First-principles data

At the DFT (PBEsol) level, Tl2Pd3Se2 [R-3m] shows a density of states within about 0.4 eV of the Fermi energy of 0.503 states/eV per atom.

According to DFT (PBEsol), a neutral Ti-on-In antisite in Heusler TiCu2In [Fm-3m] (32-atom cell) has a density of states within about 0.4 eV of the Fermi energy of 0.601 states/eV per atom.

According to r2SCAN+rVV10, GaRhMg [P31m] has a density of states within about 0.4 eV of the Fermi energy of 0.379 states/eV per atom.

At the HSEsol level, a neutral Cu-site vacancy (V_Cu) (site 3 of 3) in AlCu3Ni4 [Pmm2] (supercell of 32 atoms) shows a density of states within about 0.4 eV of the Fermi energy of 0.477 states/eV per atom.

At the DFT (PBEsol) level, Sc8Se5S [Immm] shows a density of states within about 0.4 eV of the Fermi energy of 0.578 states/eV per atom and an energy of mixing ΔE_mix (reference states: Sc4S3 and Sc4Se3, both in space group Cmmm) of 5.996 meV/atom.

At the DFT (PBEsol) level, P replacing Ru (P_Ru) in rutile-type ruthenium oxide (doped with 6.25% phosphorus) shows a density of states within about 0.4 eV of the Fermi energy of 0.623 states/eV per atom.

At the HSE06 hybrid DFT level, Ru5Si3 [Pbam] shows a density of states within about 0.4 eV of the Fermi energy of 0.440 states/eV per atom.

According to DFT-LDA, Co substituting for Ni in Ag3Cu2NiSn2 [P-4m2] (1 in 4) has a density of states within about 0.4 eV of the Fermi energy of 0.417 states/eV per atom.

At the HSE06 hybrid DFT level, Hf replacing Zr (Hf_Zr) in Co2ZrY [P4/mmm] (1 in every 8 substituted) shows a density of states within about 0.4 eV of the Fermi energy of 0.444 states/eV per atom, a spin polarization ratio near the Fermi energy of 22.42 %, a net spin magnetisation per cell of 11.46 Bohr magnetons and a largest atomic spin magnetic moment of 1.611 Bohr magnetons.

At the r2SCAN meta-GGA level, Co2IrW [Ama2] shows a density of states within about 0.4 eV of the Fermi energy of 0.555 states/eV per atom, a spin polarization ratio near the Fermi energy of 2.07 % and a largest atomic spin magnetic moment of 1.137 Bohr magnetons.

According to r2SCAN meta-GGA, Mg replacing Co (Mg_Co) in NiCoSi [Pnma] (1 in every 8 substituted) has a density of states within about 0.4 eV of the Fermi energy of 0.620 states/eV per atom.

According to DFT (PBEsol), Ta replacing In (Ta_In) in rock salt indium(III) arsenide [Fm-3m] (1 in every 16 substituted) has a density of states within about 0.4 eV of the Fermi energy of 0.449 states/eV per atom.

At the DFT (PBEsol) level, Ni replacing Ru (Ni_Ru) in Pd3RuSc4 [P4/mmm] (1 in every 4 substituted) shows a density of states within about 0.4 eV of the Fermi energy of 0.605 states/eV per atom.

At the HSE06 hybrid DFT level, a neutral N vacancy (site 2 of 2) in ScHf5N6 [C2/m] (36-atom cell) shows a density of states within about 0.4 eV of the Fermi energy of 0.247 states/eV per atom.

According to HSE06 hybrid DFT, Ni2HfSi2 [P4/nmm] has a density of states within about 0.4 eV of the Fermi energy of 0.332 states/eV per atom.

According to SOGGA, a substitutional Ag dopant (Ag_V) in vanadium metal (V) [Im-3m] (1 in every 54 substituted) has a density of states within about 0.4 eV of the Fermi energy of 1.534 states/eV per atom.

According to DFT-LDA, Ga substituting for Al (site 4 of 4) in TiAg2Al9 [P4/mmm] (2.78% Ga) has a density of states within about 0.4 eV of the Fermi energy of 0.409 states/eV per atom.

According to rSCAN, V7Pd [Im-3m] (remark: doubtful: the average over energy may be far from the value at the Fermi level itself, and can even change the other way) has a density of states within about 0.4 eV of the Fermi energy of 1.246 states/eV per atom.

At the HISS level, a neutral S-site vacancy (V_S) (site 5 of 5) in Sn3TiS5Se3 [P1] (supercell of 24 atoms) shows a density of states within about 0.4 eV of the Fermi energy of 0.098 states/eV per atom.

According to rVV10, P replacing Se (P_Se) (next to 2 Ta and 1 W) in WTaS3Se [P1] (1 in every 4 substituted) has a density of states within about 0.4 eV of the Fermi energy of 0.507 states/eV per atom.

At the HSE06 hybrid DFT level, a neutral Al-site vacancy (V_Al) (site 1 of 3) in Al9CaSr2 [R-3m] (supercell of 48 atoms) shows a density of states within about 0.4 eV of the Fermi energy of 0.332 states/eV per atom.

According to MVS, Cd replacing Cu (Cd_Cu) (site 1 of 2) in famatinite-type Cu3AsSe4 (doped with 6.67% cadmium) (remark: doubtful: the average over energy may be far from the value at the Fermi level itself, and can even change the other way) has a density of states within about 0.4 eV of the Fermi energy of 0.274 states/eV per atom.

At the r2SCAN+rVV10 level, Ir replacing Rh (Ir_Rh) in ZnCoRh2Sc4 [R-3m] (1 in every 8 substituted) shows a density of states within about 0.4 eV of the Fermi energy of 0.492 states/eV per atom.

According to r2SCAN meta-GGA, Mo replacing Sb (Mo_Sb) in MnBa3Sb2O9 [P-3m1] (1 in every 4 substituted) has a density of states within about 0.4 eV of the Fermi energy of 0.169 states/eV per atom, a spin polarization ratio near the Fermi energy of -10.90 %, a net spin magnetisation per cell of 9.866 Bohr magnetons and a largest atomic spin magnetic moment of 4.449 Bohr magnetons.